crystal & symmetry & system & theory & remark & result \\
\hline
amorphous 1:2:1 indium-gallium-zinc oxide & - & O atom (neighbours Ga at 1.86 Å (which has 4 O), Ga at 1.88 Å (4 O), Zn at 1.90 Å (3 O); 2.85 Å from the defect) at an O vacancy (charge +2; the missing O was bonded to 1 In, 1 Ga and 2 Zn; nearest metals Ga at 2.5 Å, In at 2.6 Å, Zn at 2.6 Å, Zn at 3.4 Å and Ga at 3.5 Å) & LAK with a full core hole on r2SCAN geometries & such values missed their lab check; a learned potential made the glass & O K-edge absorption onset shift relative to the same atom without the defect -0.03 eV; centre-of-gravity shift of the O K-edge absorption spectrum with respect to the same atom in the defect-free cell 0.02 eV \\
amorphous In-Ga-O with In:Ga = 2:1 & - & In atom (bonded to 6 O; 3.87 Å from the defect) at an O vacancy (charge +2; the missing O was bonded to 2 In and 1 Ga; nearest metals Ga at 2.0 Å, In at 2.3 Å, In at 2.6 Å, Ga at 2.9 Å and Ga at 3.7 Å) & DFT-r2SCAN & not checked against measurements; a learned potential made the glass; without the cell's charged background, about 0.2 eV higher per unit of positive charge; with the core hole its sign may differ & In 1s binding energy shift without final-state effects, relative to the In average in the defect-free film -0.18 eV; defect-induced initial-state shift in the In 1s binding energy of the same atom 0.06 eV \\
gaseous Si(OMe)3(Me-amd) & - & name: (N,N'-dimethylacetamidinato)trimethoxysilane & binary-encounter-Bethe (BEB) theory on Hartree-Fock orbitals with an ωB97M-V threshold & not checked against measurements & σ_ion (total, electron impact, 10 eV) 0.347 Å²; σ_ion (total, electron impact, 12 eV) 0.830 Å²; σ_ion (total, electron impact, 15 eV) 2.73 Å²; σ_ion (total, electron impact, 20 eV) 8.15 Å²; σ_ion (total, electron impact, 30 eV) 17.5 Å²; σ_ion (total, electron impact, 50 eV) 26.1 Å² \\
amorphous In-Ga-O with In:Ga = 3:1 & - & In atom (bonded to 4 O; to 5 O without the defect; 4.00 Å from the defect) at interstitial H (charge -1; as a hydroxyl; nearest metals In at 2.6 Å, In at 2.6 Å, In at 2.9 Å, In at 3.2 Å and In at 3.5 Å) & LAK on r2SCAN geometries & such values missed their lab check, which had only other elements; a learned potential made the glass; metals trap two of the electrons, and in HSE06 such forms are almost never as stable as charge +1; the sign means little, as η is near 1 & nuclear quadrupole interaction constant C_Q(¹¹⁵In) 280 MHz \\
gaseous Zr(MeCp)2Me(OMe) & - & name: methoxo(methyl)bis(methylcyclopentadienyl)zirconium & binary-encounter-Bethe (BEB) theory on G0W0 levels//ωB97X-D3(BJ) & not checked against measurements & σ_max (total electron-impact ionization) 44.2 Å²; electron ionization (EI) cross-section peak energy 72 eV \\
the reaction MoOCl3* → MoOCl2* + Cl* on Si-terminated Mo3Si(110) precovered with 17.7 Si per nm² & - & 1.35 nm² cell & harmonic transition-state theory on r2SCAN+rVV10//rev-vdW-DF2 & the same calculation in rev-vdW-DF2 missed its lab check on clean surfaces' barriers; the surface itself rearranges; an adsorbed state may be short-lived; the layer rearranges into a higher form than its reference, and a lower one may exist; the search may have missed a lower arrangement of the layer; only an estimate, as no saddle converged & log10 kf(200 °C) in s⁻¹ 13.0; log10 kf(300 °C) in s⁻¹ 13.0; log10 kf(400 °C) in s⁻¹ 12.9 \\
the reaction Ni(CH2CHCH2)(Cp)* → Ni(CH2CHCH2)* + (Cp)* on Ni-terminated δ-Ni2Si(100) (axes b < a < c) precovered with 7.6 H per nm² & - & 1.05 nm² cell & rev-vdW-DF2 & this method missed its lab check on clean surfaces' barriers; the layer rearranges into a higher form than its reference, and a lower one may exist; an adsorbate's ring lies on the surface, and has nearly left its metal & forward barrier Ea,fwd, referenced to the adsorbed reactant 0.09 eV \\
amorphous Ga-Zn-O with Ga:Zn = 5:1 & - & O atom (neighbours Ga at 1.80 Å (which has 4 O), Ga at 1.85 Å (5 O), Ga at 1.88 Å (5 O)), melt-quench model no. 4, without defects, 1 eV smearing, energy calibration from the experimental ZnO peak position & LAK with a full core hole on r2SCAN geometries & such values missed their lab check; a learned potential made the glass & O K-edge XANES onset energy at σ = 0.25 Mb 532.96 eV; spectral centroid Ec of the oxygen K-edge absorption in the range 528 to 548 eV 539.57 eV; oxygen K-edge absorption peak energy (1st of 3 peaks) 534.7 eV; absorption peak position E_peak at the O K edge (peak 2 of 3) 538.1 eV; O K-edge XAS peak energy E_peak (3rd of 3) 540.9 eV \\
amorphous 1:1:2 indium-gallium-zinc oxide & - & O atom (of those within 4 Å) whose 1s level changes most at an O vacancy holding two H (charge 0) & DFT-r2SCAN & such values missed their lab check; a learned potential made the glass; some sites include a lasting rearrangement of the glass & mean absolute nuclear quadrupole coupling constant C_Q of oxygen-17 across 8 sites 2.67 MHz; smallest magnitude of C_Q = e²qQ/h for ¹⁷O among 8 sites 1.12 MHz; unsigned ¹⁷O QCC (C_Q), max. over 8 sites 5.32 MHz; 1σ scatter of absolute ¹⁷O C_Q values over 8 sites 1.44 MHz \\
the gas-phase ligand exchange Rh(CH2CHCH2)(CO)2 + Ga(CH3)3 → Rh(CH3)(CO)2 + Ga(CH2CHCH2)(CH3)2 & - & - & ωB97X-D3(BJ) & - & r(Rh–C) for the bond formed in the first product 2.04 angstrom; Rh-C Mayer BO (bond formed, product 1) 0.86; Hirshfeld stockholder charge on the first product's rhodium atom 0.23 e; new Ga–C bond length in the second product 1.99 angstrom; Mayer bond index for the Ga-C bond formed in the second product 1.19; Hirshfeld charge at the Ga center of the second product 0.48 e \\
In dangling bond (back-bonded to two P and one O) near the Al2O3/In-terminated InP(001) interface & - & 0.5 Å into the InP from interface 1, the upper cation-terminated (001) face of InP against Al2O3, total charge 0, reaction: In-H → bare In + H in a nearby bond & r2SCAN + harmonic transition-state theory & one path at one site in one model; the bonds that change differ from those named; only H's modes are counted; no tunnelling; not checked against measurements & forward H/D kinetic isotope effect at 125 °C 1.7; forward H/D kinetic isotope effect at 400 °C 1.5; kH/kD for the reverse reaction at 125 °C 2.2; kH/kD for the reverse reaction at 400 °C 1.8 \\
amorphous Ga2O3 & - & O atom (bonded to 3 Ga; 3.77 Å from the defect) at an O vacancy holding one H (charge -1; as H on metal; the missing O was bonded to 3 Ga; nearest metals Ga at 1.9 Å, Ga at 2.0 Å, Ga at 2.2 Å, Ga at 3.0 Å and Ga at 3.2 Å) & HSE06 on r2SCAN geometries & such values missed their lab check; a learned potential made the glass; metals trap two of the electrons & ¹⁷O quadrupolar coupling constant C_Q 3.98 MHz \\
zinc-blende AlP & - & Ca at the Al position & DFT-HSE06 & not checked against measurements & max. stable charge state q 1 e; lowest charge state that is stable -1 e \\
4H-SiC & P6_3mc & Sc at the Si position next to the O interstitial, 4H polytype, charge 0, spin 1/2, on the quasi-cubic site of Si, about Cs symmetry, nucleus: C with 3 Si at 1.82 to 1.84 Å and 1 Sc at 2.11 Å, 3.18 Å from the atom with the most spin & r2SCAN on HSE06 geometries & in a test radical the isotropic part was over 25% off the all-electron value & A_iso(¹³C) 7.47 MHz; ¹³C anisotropic hyperfine parameter b (A∥ = a + 2b) 3.67 MHz \\
hydroxylated (0001) slab of hexagonal La2O3 (OH coverage: 10.0 nm⁻²) & - & Cl atom (in Cl3Si; bonded to Si; one of 3 alike) of reacted SiCl4 (split into Cl3Si (on O) and Cl (on La)), adsorption density 0.83 nm⁻² & PBEsol ΔSCF on r2SCAN+rVV10 geometries & its lab check passed, but had no case like this; one of several forms of this termination; the surface is metastable, as it has a lower form; other products may be lower; a little less sure, as it converged slowly & Cl 2p3/2 BE (vs. E_vac of the adsorbate-free surface, one-point calibration to experiment) 203.78 eV \\
second intermediate in the aqueous cleavage of the Si-C bond of SiF3-CH2SiH3 (a cluster model of SiC or SiCO) by NH2O⁻ & - & 3 further explicit waters, etchant at 1 mol/L, associative path; at this point: adduct & ωB97M-V/SMD//B3LYP-D4 & - & WBI of the Si–C bond to the leaving group 0.70; IAO atomic charge at the Si centre 1.84 e; IAO charge q(C) of the leaving atom -1.10 e \\
a-InGaZnO4 (6.9 OH/nm²) & - & C atom (in C6H15O3Ti; bonded to 3 H and C; one of 4 alike) of the adsorbed product of the step O-Ti(OiPr)3* + H2O → O-Ti(OH)(OiPr)2* + iPrOH (earlier: Ti(OiPr)4 binds at O-H and loses OiPr as iPrOH), adsorption density 0.86 nm⁻² & r2SCAN+rVV10 & one small patch, and a learned potential made the glass; the surface is metastable, as it has a lower form; the product may have lower forms & internuclear distance of the carbon-hydrogen bond 1.09 angstrom; C–C bond length 1.52 angstrom; height relative to the topmost heavy atom of the surface before adsorption 2.4 angstrom \\
polar orthorhombic (Pca21) ZrO2 with Zn on 3.12% of the cation sites and compensating vacancies on 1.56% of the O sites & - & (001) film at +2% biaxial strain, one quasi-random Zr31ZnO63 cell & DFT-PBEsol & not checked against measurements & a-axis length 5.356 angstrom; cell length b 5.150 angstrom; c-axis length 5.023 angstrom \\
reaction Al(CH3)3* → Al(CH3)2* + CH3* on Al-terminated RuAl(100) precovered with 2.5 acac per nm² & - & 1.61 nm² cell, acac: acetylacetonate & rev-vdW-DF2 & this method missed its lab check on clean surfaces' barriers & reverse activation barrier from the separately adsorbed products 1.30 eV \\
(NH2 + H)/AlN(10-10) at a coverage of one NH2 on each surface Al and one H on each surface N & - & reaction NH2* + H2O2 → OOH* + NH3 (surface group's replacement), 0.93 nm² supercell & transition-state theory on HSE06-D3(BJ)//r2SCAN+rVV10 & not checked against measurements; other bonds change too & log10(kf/s⁻¹) at 300 °C starting from the adsorbed pre-reaction complex 4.3; log10(kf/s⁻¹) at 400 °C starting from the adsorbed pre-reaction complex 5.4 \\
bare bixbyite In2O3(111) & - & N atom (bonded to 2 H and C, and to In of the surface; donating an H bond to O) of intact adsorbed aniline, coverage 0.56 per nm² & r2SCAN+rVV10 & - & smallest bond length d(N–H) 1.01 angstrom; d_max(N–H) 1.02 angstrom; internuclear distance of the nitrogen-carbon bond 1.40 angstrom; adsorbate–surface N–In bond length 2.43 angstrom; length of the hydrogen bond donated to oxygen, measured between H and the acceptor 2.07 angstrom; height relative to the topmost heavy atom of the surface before adsorption 1.4 angstrom \\
the aqueous cleavage of the Si-H bond of Si(OSiH3)(SiH3)2-H (a cluster model of silicon's native oxide) by HF2⁻ with NH4⁺ & - & 3 further explicit waters, etchant at 1 mol/L, its parts already together, associative path & r2SCAN-D4/SMD//B3LYP-D4 & this method missed its lab check; the change with temperature is unreliable & per-bond log10 TST rate (rate in s⁻¹) for 1 M preassociated etchant at T = 80 °C 3.6 \\
alpha-GaN & - & Mn at the Ga position next to interstitial N, charge +1, spin 2, about Cs symmetry, nucleus: Mn with 5 N at 1.83 to 2.03 Å, part of the defect and with the most spin & r2SCAN on HSE06 geometries & not checked against measurements; a state with opposed spins is lower; not HSE06's ground state & ⁵⁵Mn quadrupole coupling constant CQ 42.4 MHz \\
GaP (space group F-43m) doped with Te to 1.5×10²¹ cm⁻³ (6.25% substitution of P) & - & periodic neutral impurities, r2SCAN lattice of the undoped host, spin-orbit coupling neglected & DFT-r2SCAN & the same calculation in HSE06 missed its lab check; the sampled k-points may miss some valleys & optical effective mass of the undoped host with the same number of electrons added in a jellium background 0.401 mₑ; bare free-carrier plasmon energy of the impurity-free host with the same number of added electrons in jellium 2.30 eV \\
bare (110) face of InP & - & reaction AsH2C(CH3)3(g) → AsHC(CH3)3* + H* (dissociative adsorption; AsHC(CH3)3 goes to the In atom and H to the P atom) at two top atoms that face each other across a trough (bare In and bare P), 1.47 nm² supercell & r2SCAN+rVV10 & - & Δμz per cell at the TS relative to the surface before reaction (z along the outward normal) 0.38 e Å; surface-normal dipole change per cell (outward positive), from the surface before the step to the adsorbed products 0.13 e Å \\
amorphous In-Ga-Zn oxide (In:Ga:Zn = 5:1:6) & - & O atom (bonded to 4 In; to 3 In without the defect; 3.01 Å from the defect) at interstitial H (charge -1; as H on metal; nearest metals In at 1.8 Å, In at 1.9 Å, In at 2.8 Å, Ga at 3.1 Å and In at 3.5 Å) & DFT-r2SCAN & such values missed their lab check; a learned potential made the glass; usually not the lowest form at this charge; includes a lasting rearrangement of the glass & ¹⁷O quadrupolar coupling constant C_Q -2.88 MHz; electric field gradient asymmetry parameter 0.83 \\
amorphous Ga-Zn-O with Ga:Zn = 1:1 & - & Zn atom (bonded to 4 O; 3.95 Å from the defect) at interstitial H (charge -1; as H on metal; nearest metals Zn at 1.7 Å, Zn at 1.8 Å, Zn at 2.3 Å, Zn at 2.4 Å and Zn at 2.7 Å) & DFT-r2SCAN & not checked against measurements; a learned potential made the glass; usually not the lowest form at this charge; includes a lasting rearrangement of the glass; without the cell's charged background, about 0.2 eV higher per unit of positive charge; with the core hole its sign may differ & Zn 1s binding energy shift without final-state effects, relative to the Zn average in the defect-free film 0.19 eV; defect-induced initial-state shift in the Zn 1s binding energy of the same atom -0.13 eV \\
β-Si3N4(0001) with 6.0 OH and 6.0 NH per nm² & - & etch step (*N)2(*NH)Si(OH) + HF(g) + HF(g) → (*N)(*NH)SiF(OH) + *NH + HF(g) (HF breaking the Si-N back bond (to *N), with a second HF as the proton's relay), 1.50 nm² cell & r2SCAN+rVV10 & the surface is metastable, as it has a lower form & change in outward dipole moment per cell after the reaction step and removal of any gaseous product, relative to the surface before the step 0.18 e Å \\
clean (-111)-oriented monoclinic HfO2 surface & - & Cl atom (bonded to Si; one of 3 alike) of intact adsorbed Si2Cl6, adsorption density 0.76 nm⁻² & PBEsol ΔSCF on r2SCAN+rVV10 geometries & its lab check passed, but had no case like this; at best metastable, as a reacted form is lower & Cl 2p3/2 BE (vs. E_vac of the adsorbate-free surface, one-point calibration to experiment) 204.73 eV \\
Mo_Al near the a-Al2O3/monolayer MoS2 interface & - & layer: amorphous Al2O3, distance from interface 1: 2.9 Å, bonded atoms: 4 O & HSE06+D3(BJ) & one site in one model; one charge is only metastable; the glass itself may hold the carrier; this method missed its lab check; includes rebonding & ε_vert(+3 → +2) − E_VBM(monolayer MoS2) 1.19 eV; ionic relaxation energy in charge state +2 after a vertical transition from charge state +3 1.27 eV; configuration-coordinate difference ΔQ between the +3 and +2 charge states 3.8 amu^½ Å \\
TiN(001)/amorphous HfO2/TiN(001) & - & O atom (bonded to 3 Hf at 2.01 to 2.20 Å; 3.1 Å from the defect's centre; 4.3 Å into the amorphous HfO2 from the electrode's outer plane) at interstitial N (2.2 Å into the amorphous HfO2 from the electrode's outer plane) in a stack & LAK ΔSCF on r2SCAN geometries & atoms' shifts narrowly missed their lab check; one small model of the interface; the stack has a lower, rebuilt form; includes a wider rearrangement of the stack; the oxide's binding energies are probably too high & O 1s core-electron binding energy (CEBE) from the Fermi level, with one-line calibration to experiment 530.46 eV \\
clean α-Al2O3(0001) surface & - & F atom (in F4W; bonded to W; one of 2 alike) of the adsorbed product of the step WF5* → WF4* + F* (earlier: WF6 dissociates at its bond to F), adsorption density 0.73 nm⁻² & r2SCAN on r2SCAN+rVV10 geometries & the product may have lower forms; less sure, as electrons probably drifted into a level that the hole pulls down & final-state partial charge on F from Bader analysis, including the charge of the core hole 0.04 e; gain in QTAIM electron population of the adsorbate due to the core hole (exaggerates the charge transfer) 0.37 \\